First-principles data

## CsPt(HF2)F4 (C2)
r2SCAN with spin–orbit coupling results
spin-splitting energy ΔE (VB): 40 meV
energy separation of the spin-split conduction bands: 0.00 meV